{"compound": "OH-terminated α-cristobalite SiO2(101) with 4.9 single Si-OH groups per nm²", "system": "band of the bend of CH bonded to two C and O (mixed with the umbrella of CH3 bonded to C; 3 modes per cell) at the reacting site after the step O-SiMe3* + [AlMe2(OiPr)]2 → O-Al2Me3(OiPr)2* + SiMe4 (earlier: SiMe3(NMe2) binds at O-H and loses NMe2 as HNMe2), cell covering 1.6 square nanometres", "method": "DFT-PBEsol", "remark": "such values missed their lab check in r2SCAN+rVV10; the product may have lower forms", "harmonic band position averaged over modes with intensities as weights [cm^-1]": 1310}
{"compound": "CuAu-I ordered InGaAs2", "system": "defect pair of substitutional beryllium on the gallium site and the hydrogen interstitial (Be_Ga–H_i), In and Ga in alternate (001) planes (the real alloy is mostly random), charge 0, Cs symmetry, local vibrational mode: the highest of 6, mainly a stretch of As-H", "method": "HSE06 at r2SCAN's lattice", "remark": "the cell may be too small", "harmonic frequency calculated in the 64-atom host supercell with one k-point [cm^-1]": 2074}
{"compound": "OH-covered monoclinic HfO2(-111) (2.3 terminal OH nm⁻², 2.3 bridging OH nm⁻²)", "system": "band of the bend of OH bonded to Mo (mixed with the Hf-O stretch of O bonded to Hf and Mo; one mode per cell) at the reacting site after the step O-MoO2Cl* + H2O → O-MoO2(OH)* + HCl (earlier: MoO2Cl2 binds at O-H and loses Cl as HCl), cell covering 1.3 square nanometres", "method": "DFT-PBEsol", "remark": "such values missed their lab check in r2SCAN+rVV10; the product may have lower forms", "harmonic wavenumber [cm^-1]": 551}
{"compound": "amorphous Si3N4 surface terminated with 4.3 NH2 and 4.3 NH groups per nm²", "system": "band of the antisymmetric deformation of CH3 bonded to Si (6 modes per cell) at the reacting site after the step N-H* + SiMe3(NMe2) → N-SiMe3* + HNMe2, cell covering 1.2 square nanometres", "method": "DFT-PBEsol", "remark": "such values missed their lab check in r2SCAN+rVV10; one small patch, and a learned potential made the glass; the product may have lower forms", "harmonic band position averaged over modes with intensities as weights [cm^-1]": 1387}
{"compound": "bare Ru(0001)", "system": "band of the O-C stretch of CH3 bonded to O (one mode per cell) at the reacting site before the step OMe* → O* + CH3* (earlier: OMe is adsorbed alone), 1.0 nm² cell", "method": "rev-vdW-DF2", "remark": "such values missed their lab check in r2SCAN+rVV10", "harmonic wavenumber [cm^-1]": 971}
{"compound": "wurtzite gallium nitride", "space_group": "P63mc, #186", "system": "defect pair of substitutional boron on the gallium site and interstitial gallium (B_Ga–Ga_i), charge 0, Cs symmetry, local vibrational mode: the 3rd highest of 4, in a phonon gap", "method": "PBEsol at r2SCAN's lattice", "remark": "its lab check passed, but had no case like this", "harmonic wavenumber [cm^-1]": 413}
{"compound": "alpha-quartz GeO2", "space_group": "P3121", "system": "interstitial H next to interstitial H, charge 0, C2 symmetry, local vibrational mode: the 4th highest of 5, mainly a rattling of the whole H2 molecule, in a phonon gap", "method": "DFT (r2SCAN)", "remark": "its lab check passed, but had no case like this; may lie within the host's longitudinal optical band", "harmonic wavenumber [cm^-1]": 633}
{"compound": "Mo(110) (clean)", "system": "loss peak (mostly the umbrella of CH3 bonded to C; the higher in wavenumber of 2 such) in the infrared difference spectrum (after less before, reacting groups only, field normal to the surface, 20 cm-1 line width) of the step Et* → CH2=CH2* + H* (earlier: Et is adsorbed alone), cell covering 1.1 square nanometres", "method": "r2SCAN+rVV10", "remark": "such values missed their lab check in r2SCAN+rVV10; the product may have lower forms", "harmonic wavenumber [cm^-1]": 1573}
{"compound": "hydroxylated α-Al2O3(0001), with 15.3 bridging OH per nm²", "system": "band of the O-H stretch of OH bonded to two Al (one mode per cell) at the reacting site after the step O-SiMe3* + TiCl4 → O-TiCl3* + SiMe3Cl (earlier: SiMe3(NMe2) binds at O-H and loses NMe2 as HNMe2), 1.4 nm² cell", "method": "DFT-PBEsol", "remark": "such values missed their lab check in r2SCAN+rVV10; the product may have lower forms", "harmonic wavenumber [cm^-1]": 3738}
{"compound": "Si0.5Ge0.5(100) surface with OH on the dimer Si and H on the dimer Ge, in a zigzag pattern along each row", "system": "band of the bend of GeH bonded to Ge and two Si (2 modes per cell) at the reacting site before the step O-H* + Hf(NMe2)4 → O-Hf(NMe2)3* + HNMe2, cell covering 1.2 square nanometres", "method": "rev-vdW-DF2", "remark": "one random arrangement of the alloy", "harmonic band position averaged over modes with intensities as weights [cm^-1]": 530}
{"compound": "Ir(111) (clean)", "system": "band of the C-C stretch of CH bonded to two C and Ru (mixed with the C-C stretch of CH2 bonded to two C; bend of CH bonded to two C and Ru; the higher in wavenumber of 2 such; 2 modes per cell) at the reacting site after the step Ru(EtCp)2 → C14H17Ru* + H* (Ru(EtCp)2 dissociates at a C-H bond of an ethyl's CH3), cell covering 1.0 square nanometres", "method": "DFT-PBEsol", "remark": "such values missed their lab check in r2SCAN+rVV10; the product may have lower forms", "harmonic band position averaged over modes with intensities as weights [cm^-1]": 1465}
{"compound": "zinc-blende GaAs", "space_group": "F-43m", "system": "As on Ga's site next to C on As's site, charge +1, C3v symmetry, local vibrational mode: the 2nd highest of 2, mainly a stretch of As-C", "method": "PBEsol at r2SCAN's lattice", "harmonic frequency calculated in the 64-atom host supercell with one k-point [cm^-1]": 478}
{"compound": "ZnTe", "space_group": "F-43m", "system": "Al on Zn's site next to Al on Zn's site, charge 0, Cs symmetry, local vibrational mode: the 3rd highest of 5", "method": "HSE06 at r2SCAN's lattice", "harmonic frequency calculated in the 64-atom host supercell with one k-point [cm^-1]": 302}
{"compound": "Si(110) covered with hydrogen except at the reacting site", "system": "band of the umbrella of CH3 bonded to Si (one mode per cell) at the reacting site after the step SiH3CH3(g) → SiH2CH3* + H* (at two bonded surface atoms (bare Ge and bare Ge)), cell covering 1.3 square nanometres", "method": "DFT-PBEsol", "remark": "the product may have lower forms", "harmonic wavenumber [cm^-1]": 1206}
{"compound": "amorphous InGaZnO4 with 6.9 OH/nm²", "system": "band of the bend of OH bonded to Ga and In (mixed with the bend of OH bonded to two Zn; the 3rd highest in wavenumber of 3 such; 2 modes per cell) at the reacting site before the step O-H* + O-SiH2(NEt2)* → (O)2SiH2* + HNEt2 (earlier: SiH2(NEt2)2 binds at O-H and loses NEt2 as HNEt2), cell covering 1.2 square nanometres", "method": "rev-vdW-DF2", "remark": "such values missed their lab check in r2SCAN+rVV10; one small patch, and a learned potential made the glass", "harmonic band position averaged over modes with intensities as weights [cm^-1]": 756}
{"compound": "hydroxylated monoclinic ZrO2(001), with 7.5 bridging OH per nm²", "system": "loss peak (mostly the O-H stretch of OH bonded to two Zr) in the infrared difference spectrum (after less before, reacting groups only, field normal to the surface, 20 cm-1 line width) of the step O-H* + HfCl4 → O-HfCl3* + HCl, 1.1 nm² cell", "method": "r2SCAN+rVV10", "remark": "such values missed their lab check in r2SCAN+rVV10; the product may have lower forms", "harmonic wavenumber [cm^-1]": 3813}
{"compound": "hexagonal lanthana", "space_group": "P-3m1, #164", "system": "defect pair of substitutional silicon on the lanthanum site and substitutional strontium on the lanthanum site (SiLa–SrLa), charge 0, C1 but nearly Cs symmetry, local vibrational mode: the highest of 4, mainly a stretch of O-Si", "method": "RPBE at r2SCAN's lattice", "remark": "its lab check passed, but had no case like this", "harmonic wavenumber [cm^-1]": 837}
{"compound": "diamond-cubic germanium", "space_group": "Fd-3m, #227", "system": "defect pair of the fluorine interstitial and the oxygen interstitial (F_i–O_i), at the measured lattice, charge -1, Cs symmetry, local vibrational mode: the 2nd highest of 2", "method": "hybrid DFT (HSE06)", "remark": "the cell may be too small", "harmonic frequency calculated in the 64-atom host supercell with one k-point [cm^-1]": 476}
{"compound": "cubic cadmium telluride", "system": "defect pair of substitutional fluorine on the tellurium site and a missing cadmium atom (FTe–VCd), charge -1, Cs symmetry, local vibrational mode: the highest of 2, an asymmetric Cd-F-Cd stretch", "method": "PBEsol at r2SCAN's lattice", "harmonic frequency calculated in the 64-atom host supercell with one k-point [cm^-1]": 327}